Simulation summary

Calculations on MoCl5 adsorbed on a full inhibitor layer of acetylacetone (enol) (bound by Hacac → C5H7O2* + H*; 2.6 per nm²), less one molecule per cell, on bare C54 TiSi₂(001) surface (1.57 nm² surface unit cell) with r²SCAN+rVV10 (remark: not checked against measurements; includes a rearrangement of the surface; the slab has a lower form) yield a molecular adsorption energy (negative if bound) of -5.62 eV.
Calculations on (1-ethyl-1,4-cyclohexadiene)(ethylbenzene)ruthenium adsorbed on a full inhibitor layer of bis(dimethylamino)dimethylsilane (bound by SiMe2(NMe2)2 + H* → SiC4H12N* + C2H7N; 0.7 per nm²) on methylated a-SiO₂ representing SiOCH, with surface densities of 2.8 nm⁻² for Si-CH₃ and 1.4 nm⁻² for OH (1.45 nm² surface unit cell) with HSE06-D3(BJ)//r²SCAN+rVV10 (remark: not checked against measurements; one patch of a glass that a learned potential made; the slab may have a lower form) yield a molecular adsorption energy (negative if bound) of -0.80 eV.
With rev-vdW-DF2//r²SCAN+rVV10, we obtain for MoOCl4 adsorbed on a full inhibitor layer of acetylacetone (enol) (bound by Hacac → C5H7O2* + ½ H2; 2.7 per nm²), less one molecule per cell, on W(110) (clean surface) (1.48 nm² surface unit cell) (remark: not checked against measurements) a molecular adsorption energy (negative if bound) of -5.42 eV.
With HSE06-D3(BJ)//r²SCAN+rVV10, we obtain for butylphosphonic acid adsorbed on amorphous WO3 with 4.1 OH per nm² (a model of tungsten's native oxide) (1.46 nm² cell) (remark: not checked against measurements; one patch of a glass that a learned potential made) a molecular adsorption energy (negative if bound) of -1.62 eV.
With r²SCAN+rVV10, we obtain for (cyclopentadienyl)tris(dimethylamido)hafnium adsorbed on a full inhibitor layer of CF3COOH (bound by CF3COOH + OH* → C2O2F3* + H2O; 4.2 per nm²) on amorphous HfO2 with 6.7 OH per nm² (1.19 nm² cell) (remark: not checked against measurements; one patch of a glass that a learned potential made) a molecular adsorption energy (negative if bound) of -0.76 eV.
With r²SCAN+rVV10, we obtain for H2 adsorbed on Si(100)-(2×1), with one H on each dimer atom, carrying the product of MoO2Br2 → MoOBr2(H)* + O* (with what it took from the surface in brackets) (1.18 nm² surface unit cell) (remark: not checked against measurements) a molecular adsorption energy (negative if bound) of -0.05 eV.
With rev-vdW-DF2//r²SCAN+rVV10, we obtain for MoOF4 adsorbed on a full inhibitor layer of aniline (bound by aniline + OH* → C6H6N* + H2O; 4.5 per nm²), less one molecule per cell, on amorphous Al₂O₃ with 7.2×10¹⁴ OH/cm² (1.11 nm² surface unit cell) (remark: not checked against measurements; one patch of a glass that a learned potential made; the adsorbed precursor has a lower state, perhaps behind a barrier; the slab has a lower form) a molecular adsorption energy (negative if bound) of -0.89 eV.
With rev-vdW-DF2//r²SCAN+rVV10, we obtain for (1-ethyl-1,4-cyclohexadiene)(ethylbenzene)ruthenium adsorbed on a full inhibitor layer of acetylacetone (enol) (bound by Hacac → C5H7O2* + ½ H2; 3.4 per nm²), less one molecule per cell, on clean TiN (100) facet (1.78 nm² surface unit cell) (remark: not checked against measurements; its electronic state is in doubt) a molecular adsorption energy (negative if bound) of -0.60 eV.
With rev-vdW-DF2//r²SCAN+rVV10, we obtain for HfI4 adsorbed on a full inhibitor layer of acetic acid (bound by AcOH → C2H3O2* + ½ H2; 6.7 per nm²) on Cu(111) (clean surface) (1.48 nm² surface unit cell) (remark: not checked against measurements) a molecular adsorption energy (negative if bound) of -0.38 eV.
With optB88-vdW//r²SCAN+rVV10, we obtain for MoO2Cl2 adsorbed on a full inhibitor layer of dichlorodimethylsilane (bound by SiMe2Cl2 + H* → SiC2H6Cl* + HCl; 2.6 per nm²) on a-Si₃N₄ surface bearing 4.3 NH₂ groups and 4.3 NH groups per nm² (1.16 nm² surface unit cell) (remark: not checked against measurements; one patch of a glass that a learned potential made; the slab has a lower form) a molecular adsorption energy (negative if bound) of -0.77 eV.
With RPBE//r²SCAN+rVV10, we obtain for MoO2Cl2 adsorbed on Ru(0001), with a full layer of H in fcc hollows (1.01 nm² cell) (remark: not checked against measurements) a molecular adsorption energy (negative if bound) of 0.27 eV.
Calculations on Mo(CO)6 adsorbed on a full inhibitor layer of aniline (bound by aniline → C6H6N* + ½ H2; 2.6 per nm²) on Mo(110) (clean surface) (1.54 nm² surface unit cell) with r²SCAN+rVV10 (remark: not checked against measurements) yield a molecular adsorption energy (negative if bound) of -0.53 eV.